First-principles data

CrCuFeGa (P4mm, No. 99), at a pressure of 8 GPa by PBE -> volumetric change -6.004 %
IrO4Ta (P2_1/c, No. 14), at a pressure of 15 GPa by r²SCAN+D3(BJ)-ATM (remark: doubtful) -> harmonic average of the effective mass of holes over crystal directions 1.103 mₑ
Cu6Hg3As4S12 (R3) by r2SCAN -> calculated minimum vertical band gap 0.448 eV
GaGe2InTe5 (P3m1, No. 156), -2% equibiaxial strain in (0001) by rev-vdW-DF2 -> lattice strain Δd/d_0 of the (0001) planes 2.112 %
BiLiSeTe (Pmn2_1, No. 31), ε_[001] = +3%, uniaxial by PBEsol -> calculated band-gap energy 0.96 eV
Ir2O8TaW (Cmm2, No. 35) by r2SCAN -> enthalpy of formation -1.79 eV atom⁻¹
Si5Sn (P3m1, No. 156), -2.4% equibiaxial strain in (0001) by r2SCAN -> lowest zone-centre optic mode frequency (negative when imaginary) 71.07 cm^-1
AuAl2 (gold dialuminide) (P-3m1, No. 164) by PBEsol -> bulk elastic modulus 102 GPa
Cu7InO4 (P2/m, No. 10), +1.5% equibiaxial strain in (100) by r2SCAN (remark: doubtful: the gap is so narrow that the bands may be inverted) -> harmonic average of the effective mass of holes over crystal directions 0.967 mₑ
B2Fe2O6Sr (I4/mcm, No. 140) by r2SCAN -> magnetic moment per atom 0.00 μB/atom
Be5Pd (F-43m, No. 216) by PBE -> density of states within about 0.2 eV of the Fermi energy 0.147 states/eV per atom, VRH shear modulus G 130.0 GPa, polycrystalline Young's modulus (Hill) 302.2 GPa, C11 337.4 GPa, C12 54.92 GPa, C44 123.1 GPa
N2TiV (P-3m1, No. 164) by LDA (remark: without LO-TO splitting) -> highest optical phonon frequency at Γ 629 cm^-1